Simulation summary

Within r2SCAN with a full core hole, an O atom (neighbours Ga at 1.78 Å (which has 5 O), Ga at 1.78 Å (4 O); 3.88 Å from the defect) at an O vacancy (charge 0; the missing O was bonded to 2 In and 2 Ga; nearest metals Ga at 1.0 Å, Ga at 2.2 Å, In at 2.2 Å, In at 2.8 Å and Ga at 3.2 Å) in amorphous indium-gallium oxide (1:5 In:Ga) (remark: such values missed their lab check; a learned potential made the glass) is found to have a shift in the O K-edge absorption threshold with respect to the same atom without the defect of -1.29 eV and a defect-induced shift of the same atom's O K-edge absorption centroid of -0.24 eV. Within r2SCAN + T-matrix, the point defect Hf_B in zinc blende boron phosphide (charge state +1, Hf relaxed off-center) (remark: not checked against measurements) is found to have a lowest resonance frequency in phonon scattering from the phase shifts, including broad resonances of 2.8 THz. the transition state of the gas-phase reaction CoCp(CO)2 + SiH(OSiH3)3 → CoH(CO)2 + Si(OSiH3)3(cyclo[CHCHCHCHCH]) (triplet path; second reactant: a molecular model of a hydride; surface modeled: silica) was studied in ωB97X-D3(BJ), where its length of the forming Si–C bond equals 2.19 Å and its Si–C Mayer bond order (forming bond) equals 0.58. Within PW6B95-D3(BJ)//ωB97X-D3(BJ), SiH2ClCH2CH3 + Zn(C2H5)2 → SiH2(CH2CH3)2 + Zn(C2H5)Cl (gas-phase ligand exchange) (remark: not checked against measurements) is found to have a ΔH_r(T = 298 K) of -68.8 kJ/mol. amorphous In-Zn oxide (In:Zn = 2:1) (defect-free) was studied in LAK ΔSCF on r2SCAN geometries (remark: such values missed their lab check; a learned potential made the glass), where its sample-minus-crystalline ZnO shift in the mean O 1s − Zn 2p binding-energy difference, max over 8 quenched samples equals -0.40 eV and its 1σ scatter of the shift in mean BE(O 1s) − mean BE(Zn 2p) over 8 quenched structures equals 0.08 eV. Within DD-PBE0 on HSE06 geometries, a Ti_Hf-Li_i pair in monoclinic hafnium oxide (charge 0, spin 1/2, about C1 symmetry, nucleus: O with 2 Hf at 2.04 to 2.12 Å, 1 Li at 2.10 Å and 1 Ti at 2.12 Å, 2.12 Å from the atom with the most spin) is found to have an isotropic part of the ¹⁷O hyperfine tensor of 2.19 MHz, a ¹⁷O dipolar hyperfine coupling T (A∥ = a_iso + 2T) of -2.55 MHz, an oxygen-17 quadrupole coupling constant (QCC) of -1.36 MHz and a spin density integrated over the atom's Voronoi cell of 0.017 electrons. Within r2SCAN on HSE06 geometries, a F_O-v_O pair in hafnon (hafnium silicate) (charge 0, spin 1/2, about Cs symmetry, nucleus: O with 1 Si at 1.63 Å and 2 Hf at 2.13 to 2.24 Å, 2.97 Å from the atom with the most spin) (remark: this charge is never the stable one; the sign means little, as η is near 1) is found to have an oxygen-17 quadrupole coupling constant (QCC) of -2.73 MHz. An ordered alloy with Cu substituting for 1 of 16 Ru atoms in ruthenium [P6_3/mmc, No. 194] (neutral Ru15Cu supercell, space group P-6m2, uniaxial tension along [0001], all other stress components relaxed) was studied in DFT (r2SCAN) (remark: run without spin, though a magnetic state lies lower at the highest stress), where its separation of the neighboring ruthenium atoms pulled apart most under tensile loading to 10% strain equals 2.904 Å, its separation of the neighboring ruthenium atoms pulled apart most under tensile loading to 12.5% strain equals 3.021 Å, its separation of the neighboring ruthenium atoms pulled apart most under tensile loading to 15% strain equals 3.115 Å and its separation of the neighboring ruthenium atoms pulled apart most under tensile loading to 17.5% strain equals 3.191 Å.